We ran transition-state theory on r2SCAN+rVV10 on the reaction APTES → C9H22NO3Si* + H* (by N-H scission, opening one of the surface's Si-N bonds; APTES = (3-aminopropyl)triethoxysilane) on amorphous Si3N4 with 4.3 NH2 and 4.3 NH per nm² (1.16 nm² cell, gas at 10 Pa) (remark: this method missed its lab check on sticking probabilities; crowded by its periodic images; its edge-sharing tetrahedra may be unusually reactive; one patch of a glass that a learned potential made; the slab has a lower form) and found that its Arrhenius activation energy Ea with the adsorbed state as initial state, T = 250 °C is 1.28 eV, its log10(A / s⁻¹) for the reaction from the adsorbed state at 250 °C is 13.9, its log k (base 10, k in s⁻¹) for the surface reaction from the adsorbed state at 250 °C is 1.6, its log10(k_rev/s⁻¹) at 250 °C is 2.0 and its log10(forward TOF / s⁻¹) at 250 °C, without the back reaction is -2.9.

We ran ωB97X-D3(BJ) on gaseous Sn(vinyl)2⁺ (doublet, cation of: divinyltin) and found that its distance from the tin centre to a ligand carbon atom is 2.097 angstrom and its C–Sn–C valence angle is 120 °.

When a single Mo adatom on the Cu(111) surface alloy with 25 at.% Pt in the outermost layer is calculated with transition-state theory on PBEsol with r2SCAN+rVV10's prefactor (remark: not checked against measurements; the added element's arrangement is assumed), the adatom hop rate per path along the easy diffusion direction at 25 °C is 3e+08 s⁻¹, the adatom hop rate per path along the easy diffusion direction at 100 °C is 1.7e+09 s⁻¹, the adatom hop rate per path along the easy diffusion direction at 250 °C is 1.2e+10 s⁻¹ and the adatom hop rate per path along the easy diffusion direction at 400 °C is 3.7e+10 s⁻¹.

We ran DFT-HSE06 on P_O in zincite (OZn) (charge -1) and found that its minimum principal value of the onsite force-constant tensor Φii of the phosphorus atom is 16.0 eV/Å², its intermediate principal on-site spring constant k_mid of phosphorus is 16.4 eV/Å² and its on-site force constant of P along the stiffest direction is 16.4 eV/Å².

We ran rev-vdW-DF2 on the band of the Mo-Cl stretch of Cl bonded to Mo (2 modes per cell) at the reacting site after the step O-H* + MoCl5 → O-MoCl4* + HCl on hydroxylated α-Al2O3(0001), with 15.3 bridging OH per nm² (1.4 nm² cell) (remark: not checked against measurements; the product may have lower forms; less sure, as it couples to atoms that were held) and found that its surface-normal component of the infrared intensity per cell is 23 km/mol.

When a surface In atom (bonded to 3 P, and to F of the adsorbate; 0.3 Å below the adsorbate-free surface's top heavy atom) beside reacted F2 (split into F (on P) and F (on In)) on clean (110) surface of InP (coverage 0.68 per nm²) is calculated with r2SCAN on r2SCAN+rVV10 geometries (remark: other products may be lower), the In Bader charge (ground state) is 1.20 e and the atoms-in-molecules (AIM) charge on In with the core vacancy present and its charge counted is 1.41 e.

When the reaction of [Co(H2O)6]²⁺ with C2H4N4 in water to give [Co(C2H4N4)(H2O)5]²⁺ and H2O (ligand, in any protonation state: 3-amino-1,2,4-triazole) is calculated with r2SCAN-D4/SMD//B3LYP-D4 with no outer waters (remark: the same calculation in ωB97M-V/SMD missed its lab check; the method's mean absolute error on like measurements is 8.8 log units), the log10 of the complex formation constant at 25 °C is 3.0.

We ran r2SCAN+rVV10 on the reaction Zn* + 2 F* + 2 HCOOH(g) → Zn vacancy + Zn(HCOO)2(g) + 2 HF(g) at a top Zn atom (originally bonded to 5 F) on (110)-oriented ZnF2 surface (1.65 nm² cell) (remark: this method missed its lab check on which materials etch) and found that its ΔE_rxn per atom removed (overall reaction) is 3.51 eV.

We ran RPBE//r2SCAN+rVV10 on the reaction PH2C(CH3)3(g) → PHC(CH3)3* + H* (dissociative adsorption) at the two atoms of one dimer (bare As and bare As) on clean GaAs(001)-c(4×4)β surface (the dimer is the middle one of its block, 1.28 nm² cell) (remark: r2SCAN+rVV10 missed its lab check on barriers; other bonds change too) and found that its reverse barrier height Eb,rev is 0.45 eV.

When the oxidation of the Si–Ge bond in the SiGe cluster model SiHF2-GeH3 by H2O2 in aqueous solution (3 further explicit waters, etchant at 1 mol/L, multistep oxidation) is calculated with PBE0-D3(BJ)/SMD//B3LYP-D4 (remark: this method missed its lab check; the change with temperature is unreliable; ωB97M-V's barriers for Ge and SiGe are far above those from measured etch rates), the log10 of the per-bond transition state theory rate in s⁻¹ at 80 °C in 1 M etchant is 4.3.

When the gas-phase dissociative electron attachment e⁻ + BMe(OMe)2 → BMe(OMe)⁻ + OCH3 is calculated with B2GP-PLYP-D3(BJ)//ωB97X-D3(BJ) (remark: not checked against measurements), the thermodynamic energy threshold E_thr at 0 K is 5.63 eV.

We ran transition-state theory on r2SCAN+rVV10 on the reaction O-H* + HfCp(NMe2)3 → O-Hf(C5H5)(NMe2)2* + HNMe2 (HfCp(NMe2)3 = (cyclopentadienyl)tris(dimethylamido)hafnium) on Mo native oxide, modeled as a-MoO3 with 4.1 OH/nm² (1.46 nm² cell, gas at 10 Pa) (remark: not checked against measurements; an upper limit; one patch of a glass that a learned potential made) and found that its activation energy from the local Arrhenius slope for gaseous product desorption at 250 °C is 0.64 eV, its log10 of the prefactor of desorption of the gaseous product in s⁻¹ at 250 °C is 18.1 and its log10 k in s⁻¹ for the product desorption step at 250 °C is 11.9.